Computed values

* an isolated pair of neutral B and Te atoms, lowest electronic state found, relative to the separate atoms: scalar-relativistic CCSD(T) (remark: not checked against measurements) interaction energy (1 Å apart) 53.04 eV, interaction energy (1.1 Å apart) 34.12 eV, interaction energy (1.2 Å apart) 20.98 eV, interaction energy (1.3 Å apart) 11.84 eV, interaction energy (1.4 Å apart) 5.627 eV, interaction energy (1.5 Å apart) 1.524 eV
* fragmentation of gaseous C2HCl3 into CCl2 and CHCl⁻ upon electron capture, parent molecule: trichloroethylene: PBE0-D3(BJ)//ωB97X-D3(BJ) (remark: not checked against measurements) thermochemical threshold energy at 0 K 4.66 eV
* Si(110) with adsorbed H covering the rest of the surface, band of the antisymmetric stretch of H bonded to two Si (one mode per cell) at the reacting site after the step Si2H5* → SiH* + SiH4(g) (at two bonded surface atoms (Si-Si2H5 and Si-H)), slab model with a cell area of 1.3 nm²: GGA-PBEsol (remark: the product may have lower forms) harmonic wavenumber 1334 cm-1
* second intermediate in the aqueous oxidation of the Si-Si bond of SiH(OH)-Si on an edge of a ten-atom cage cut from silicon and capped with H, as on a (100) face (a cluster model of silicon) by H2O2, 3 further explicit waters, etchant at 1 mol/L, multistep oxidation; at this point: adduct: ωB97M-V/SMD//B3LYP-D4 Si-Si Wiberg bond order (bond to the leaving group) 0.76, intrinsic atomic orbital charge on the central Si 0.86 e, intrinsic atomic orbital charge on the leaving Si -0.05 e
* 5-fold site of α-AlF3(01-12), reaction Al(C2H5)2* + F* + Zn(C2H5)2(g) → Al(C2H5)3* + ZnF(C2H5)(g) at a top Al atom (originally bonded to 5 F), in-plane supercell area: 1.92 nm2: ωB97M-V//r2SCAN+rVV10 (remark: not checked against measurements; a state may be metastable) reaction energy of the ligand's uptake 1.29 eV
* the gas-phase dissociative ionization e⁻ + SnMe3(NCO) → SnMe3 + NCO⁺ + 2 e⁻: ωB97M-V//ωB97X-D3(BJ) (remark: not checked against measurements) thermochemical threshold energy at 0 K 15.85 eV
* O vacancy adjacent to the Si(001)/SiO2 interface in model 2, 1.4 Å into the Si from interface 1, total charge +1, reaction: Si-H-Si → Si-Si + H on a nearby anion: r2SCAN meta-GGA (remark: one path at one site in one model; only H's modes are counted; not checked against measurements) zero-point correction to the forward barrier (with hydrogen) -0.059 eV, zero-point correction to the forward barrier (with deuterium) -0.042 eV, zero-point correction to the reverse barrier (with hydrogen) -0.191 eV, zero-point correction to the reverse barrier (with deuterium) -0.135 eV, zero-point correction to the reaction energy (with hydrogen) 0.132 eV, zero-point correction to the reaction energy (with deuterium) 0.093 eV
* zinc-blende SiGe (F-43m), interstitial B, an ordered alloy, net spin 1 μB at charge 0 and 0 μB at charge -1, in a metastable form at charge 0: r2SCAN + one-dimensional multiphonon theory with HSE06 coupling (remark: one charge is never the lowest (negative U); from an extrapolated curve; other routes probably dominate; near or past the s-wave limit, so it only shows fast capture; such values missed their lab check badly, and real capture can be far faster) direct multiphonon capture cross-section at 300 K (hole capture at charge -1) 2.9e-13 cm²
* gas-phase reaction Li(Me-amd) + H2O → Li(OH) + HMe-amd, Me-amd: N,N'-dimethylacetamidinato: ωB97M-V//PBE0-D3(BJ) (remark: not checked against measurements) reaction enthalpy at 298 K 33.7 kJ/mol, Gibbs energy of reaction at 298 K and 1 bar 31 kJ/mol, Gibbs energy of reaction at 500 K and 1 bar 29 kJ/mol, Gibbs energy of reaction at 700 K and 1 bar 26 kJ/mol
* cyclo[CH2CH2CH2CHCH] adsorbed on Mo/Si-terminated tetragonal MoSi2(110): rev-vdW-DF2 zero-point energy change on adsorption -0.01 eV, net Bader charge on the adsorbate -1.24 e, work function change on adsorption (one adsorbate per 1.25 nm²) -0.54 eV, highest harmonic wavenumber of the adsorbate 2997 cm-1
* Cl-covered RuAl(110) at a coverage of 16.0 Cl atoms/nm², starting from the clean surface, reaction HCl(g) → Cl(surface) + 1/2 H2(g), in-plane supercell area: 1.00 nm2: rev-vdW-DF2//r2SCAN+rVV10 (remark: r2SCAN+rVV10 missed its lab check; a rebuilt layer, which a real surface needn't reach; r2SCAN+rVV10's magnetism here may be an artefact) mean reaction energy (from zero up to this coverage) -0.87 eV
* gas-phase dissociative electron attachment e⁻ + Mo(NtBu)Br2 → MoBr2⁻ + NtBu: r2SCAN-D4//ωB97X-D3(BJ) (remark: not checked against measurements) thermochemical threshold energy at 0 K 2.32 eV